DFT results

Q: What does HSE06-D3(BJ)//r2SCAN+rVV10 give for bis(ethylcyclopentadienyl)ruthenium adsorbed on a full inhibitor layer of dichlorodimethylsilane (bound by SiMe2Cl2 + H* → SiC2H6Cl* + HCl; 2.6 per nm²), less one molecule per cell, on amorphous Si3N4 with 4.3 NH2 and 4.3 NH per nm² (1.16 nm² cell) (remark: not checked against measurements; one patch of a glass that a learned potential made; the slab has a lower form)?
A: The molecular E_ads, negative for exothermic adsorption is -1.01 eV.

Q: What does optB88-vdW//r2SCAN+rVV10 give for bis(ethylbenzene)molybdenum adsorbed on Si(100)-(2×1) with two H per dimer, one on each dimer atom (1.18 nm² cell) (remark: not checked against measurements; a structure isn't fully relaxed; an electron probably moves on adsorption; crowded by its periodic images)?
A: The molecular E_ads, negative for exothermic adsorption is -0.97 eV.

Task: estimate the RPBE//r2SCAN+rVV10 result for NH3 adsorbed on a full inhibitor layer of bis(dimethylamino)dimethylsilane (bound by SiMe2(NMe2)2 → SiC6H17N2* + ½ H2; 1.9 per nm²) on bare Ru(0001) (1.57 nm² cell) (remark: r2SCAN+rVV10 missed its lab check on layers' densities and losses; the reference surface relaxed to a lower form).
Answer: molecular E_ads, negative for exothermic adsorption 0.34 eV

Q: What does rev-vdW-DF2//r2SCAN+rVV10 give for Mo(CO)6 adsorbed on amorphous HfO2 with 6.7 OH per nm² (1.19 nm² cell) (remark: not checked against measurements; one patch of a glass that a learned potential made)?
A: The molecular E_ads, negative for exothermic adsorption is -0.56 eV.

Q: What does r2SCAN+rVV10 give for tricarbonyl(trimethylenemethane)ruthenium adsorbed on a full inhibitor layer of butanethiol (bound by BuSH + OH* → C4H9S* + H2O; 2.7 per nm²), less one molecule per cell, on amorphous TiO2 with 4.1×10¹⁴ OH/cm² (1.46 nm² cell) (remark: not checked against measurements; one patch of a glass that a learned potential made)?
A: The molecular E_ads, negative for exothermic adsorption is -0.61 eV.

Task: estimate the rev-vdW-DF2//r2SCAN+rVV10 result for MoO2Cl2 adsorbed on a full inhibitor layer of pyridine (bound by pyridine → pyridine*; 2.1 per nm²), less one molecule per cell, on amorphous SiO2 with 4.1 OH per nm² (1.45 nm² cell) (remark: not checked against measurements; one patch of a glass that a learned potential made; the slab has a lower form).
Answer: molecular E_ads, negative for exothermic adsorption -0.97 eV

Q: What does optB88-vdW//r2SCAN+rVV10 give for tricarbonyl(cycloheptatriene)molybdenum adsorbed on a full inhibitor layer of pyridine (bound by pyridine → C5H4N* + ½ H2; 4.6 per nm²), less one molecule per cell, on bare Mo(110) (1.54 nm² cell) (remark: not checked against measurements)?
A: The molecular E_ads, negative for exothermic adsorption is -0.92 eV.

Q: What does HSE06-D3(BJ)//r2SCAN+rVV10 give for HfCl4 adsorbed on a full inhibitor layer of aniline (bound by aniline + OH* → C6H6N* + H2O; 2.7 per nm²), less one molecule per cell, on OH-terminated a-MoO3 (4.1 OH/nm²) as a model for molybdenum native oxide (1.46 nm² cell) (remark: not checked against measurements; one patch of a glass that a learned potential made)?
A: The molecular E_ads, negative for exothermic adsorption is -1.18 eV.